formula	space group	method	remark	CdSeO3–ZnSeO3 mixing energy (Pnma endmembers as reference) [meV/atom]
ZnCd3Se4O12	P-1	HSE06	doubtful: it includes the strain energy of another functional's geometry	4.737